DFT results

Calculations on Ge on the Al site adjacent to a N vacancy (Ge_{Al}–V_{N}) in wurtzite aluminium nitride (charge -3, spin 1/2, about Cs symmetry, nucleus: Al with 3 N at 1.91 to 1.92 Å and 1 Ge at 2.37 Å, 2.37 Å from the atom with the most spin) with PBEsol on HSE06 geometries yield a ²⁷Al C_Q of -4.17 MHz and an atomic spin population (Voronoi partitioning) of 0.031 electrons.
Calculations on Ga on the Al site adjacent to Mg on the Al site (Ga_{Al}–Mg_{Al}) in theta-aluminium oxide (charge +1, spin 1, on the Al site with 4 O at a mean 1.77 Å and the Al site with 6 O at a mean 1.93 Å, about C1 symmetry, nucleus: Al with 4 O at 1.73 to 1.83 Å, 3.56 Å from the atom with the most spin) with r2SCAN on HSE06 geometries yield a ²⁷Al C_Q of 8.80 MHz and an atomic spin population (Voronoi partitioning) of -0.004 electrons.
With r2SCAN on HSE06 geometries, we obtain for Al on the Zr site adjacent to La on the Zr site (Al_{Zr}–La_{Zr}) in baddeleyite (zirconium oxide) (charge -1, spin 1/2, about C1 symmetry, nucleus: Al with 6 O at 1.86 to 2.16 Å, part of the defect, 1.88 Å from the atom with the most spin) (remark: this charge is never the stable one) a ²⁷Al C_Q of -3.80 MHz and an atomic spin population (Voronoi partitioning) of -0.004 electrons.
With r2SCAN on HSE06 geometries, we obtain for Al on Hf's site next to Al on Hf's site in monoclinic HfO2 in P21/c (charge -1, spin 1/2, about C1 symmetry, nucleus: Al with 6 O at 1.87 to 2.03 Å, part of the defect, 1.92 Å from the atom with the most spin) (remark: this charge is never the stable one) a ²⁷Al C_Q of 3.36 MHz and an atomic spin population (Voronoi partitioning) of -0.007 electrons.